{"formula": "Cu₃(PF₆)F₆", "sg": "Im3̄m, cubic", "xc": "HSE06", "calculated band gap [eV]": 0.65}
{"formula": "NaGd₃Ti₂Sb₂O₁₄", "sg": "C2/m, monoclinic", "xc": "HSE06", "calculated band gap [eV]": 4.11}
{"formula": "Na2TlAgF6", "sg": "R3", "xc": "HSE06", "calculated band gap [eV]": 2.70}
{"formula": "Zr₃I₂Br₄", "sg": "P3m1, trigonal", "xc": "HSE06", "calculated band gap [eV]": 0.80}
{"formula": "NaAc₃Co₂O₉", "sg": "P321, trigonal", "xc": "HSE06", "calculated band gap [eV]": 2.36}
{"formula": "Cs₂NaCl₃", "sg": "Cmcm, orthorhombic", "xc": "HSE06", "calculated band gap [eV]": 6.23}
{"formula": "C6H18I6N2Pb", "sg": "P21/c", "xc": "HSE06", "calculated band gap [eV]": 2.87}
{"formula": "La2ScZnO", "sg": "P4/mmm", "xc": "r2SCAN", "calculated band gap [eV]": 0.00}
{"formula": "Rb2PmTbO4", "sg": "P2/m", "xc": "HSE06", "remark": "4f levels left out", "calculated band gap [eV]": 4.87}
{"formula": "Rb₃BiPu₂O₉", "sg": "P3m1, trigonal", "xc": "HSE06", "calculated band gap [eV]": 2.10}
{"formula": "Ba₂Pt₃SnO₁₂", "sg": "Cm, monoclinic", "xc": "HSE06", "calculated band gap [eV]": 0.14}
{"formula": "Rb₄AuH₃", "sg": "Pmmm, orthorhombic", "xc": "HSE06", "calculated band gap [eV]": 2.76}
{"formula": "AlMoO₃", "sg": "P2₁/m, monoclinic", "xc": "HSE06", "calculated band gap [eV]": 3.03}
{"formula": "CaTi₂IrO₈", "sg": "Cmmm, orthorhombic", "xc": "HSE06", "calculated band gap [eV]": 1.18}
{"formula": "CdZnSn2Sb4", "sg": "I-4", "xc": "GW (G0W0@HSE06)", "calculated band gap [eV]": 0.35}
{"formula": "Ge2SiSe4", "sg": "P21/c", "xc": "HSE06", "calculated band gap [eV]": 2.05}